DFT results

| Compound | Symmetry | System | Method | Remark | Result |
|---|---|---|---|---|---|
| LaAcCs2SeS3 | Pm, No. 6 | - | DFT-PBEsol | - | isotropic shear modulus μ (Hill approximation) 19.87 GPa; Young's modulus (Voigt–Reuss–Hill average) 50.55 GPa; max. Γ phonon freq. (computed cell) 232.1 cm^-1; Cs2AcLaS4–Cs2AcLaSe4 mixing energy (P2/m endmembers as reference) 1.174 meV per atom; ν_H 0.272; polycrystalline longitudinal elastic wave velocity v_l 3.563 km s⁻¹ |
| NiNb2Si2 | Immm, No. 71 | - | PBEsol+DMFT | - | theoretical band gap 0.00 eV |
| PtSnHf2Te8 | P3m1, No. 156 | - | r²SCAN+rVV10 | - | V/N 29.9 Å³ per atom |
| PtGe2 | Pnnm, No. 58 | +3.6% [001] uniaxial strain | DFT-r2SCAN | - | maximum first-shell Ge–neighbour separation r_max 2.536 angstrom; mean transverse normal strain -0.937 % |
| LiY2AuO2Te2 | P-4m2 | - | DFT (LDA) | - | m_e* 0.80 m₀ |
| Mo2V5 | R-3m, No. 166 | - | DFT-PBEsol | without LO-TO splitting | highest-frequency Γ mode without LO–TO splitting 289 cm^-1 |
| HgBeSi2P4 | I-4, No. 82 | - | DD-PBE0+SOC | - | theoretical lowest direct bandgap 1.959 eV |
| CrB-type ScSi | - | -3% [010] uniaxial strain | DFT-PBEsol | - | V/N 17.3 Å³ per atom |
| YScO3 | P21/m | - | DFT-r2SCAN | without LO-TO splitting | highest-frequency Γ mode without LO–TO splitting 630 cm^-1 |
| AlInSe2 | C2/c, No. 15 | - | DFT-r2SCAN | - | m_e* 0.26 m₀ |
| AuNbTiSc | P4mm, No. 99 | - | DFT-PBEsol | without LO-TO splitting | highest-frequency Γ mode without LO–TO splitting 260 cm^-1 |
| SiGe3S8 | I-42m, No. 121 | - | HISS+SOC | doubtful: it includes the strain energy of another functional's geometry | GeS2–SiS2 mixing energy (P42/nmc endmembers as reference) -0.809 meV per atom |